DFT results

Compound; Space group; System; Method; Remark; Result
Li4HF3; Pm-3m, no. 221; ε_[111] = -0.75%, uniaxial; r2SCAN; doubtful: the differences between the cells may be largely numerical noise or rounding; hole effective mass m_h* harmonically averaged over directions 2.066 m_e
Co6BSiGe; P-6; spins ferromagnetic; RPA@PBEsol; doubtful: it includes the strain energy of another functional's geometry; enthalpy of formation -0.13 eV atom⁻¹
PbO; P6_3mc, no. 186; -; HSE06; doubtful: it includes the strain energy of another functional's geometry; relative energy E_rel (reference: P4/nmm structure) 248.4 meV per atom
VZr2S4Te2; Cm, no. 8; -; r2SCAN+D3(BJ); -; "N(E) within ~0.2 eV of E_F 0.395 states/eV per atom; spin polarisation in the vicinity of the Fermi level 72.63 %; largest atomic spin magnetic moment 1.473 Bohr magnetons"
CoAg4Cu3; P3m1; -; MACE-MPA-0 (machine-learned potential); -; atomic volume 15.1 A^3/atom
Co4MnTi; F-43m, no. 216; -; LDA (VWN); -; total magnetic moment per atom 1.22 μ_B/atom
Ta2Mo5; C2/m; -; OFR2; -; enthalpy of formation -0.14 eV atom⁻¹
ScB2N3; Amm2, no. 38; -; SCAN; -; calculated bandgap energy 0.36 eV
CoAsO4; Pnc2, no. 30; -; r2SCAN+rVV10; -; enthalpy of formation -1.38 eV atom⁻¹
TlMoOCl4; C2, no. 5; ε_[001] = +3%, uniaxial; r2SCAN; -; total magnetic moment per atom 0.14 μ_B/atom
FeSb2O6; P-31m, no. 162; -; r2SCAN; -; "transverse acoustic velocity v_T in polycrystalline form 3.150 km/s; Θ_D (elastic) 461.2 K"
C18H4Cl4As4S4; P-1; -; HSE06+D3(BJ); -; calculated direct band gap 1.562 eV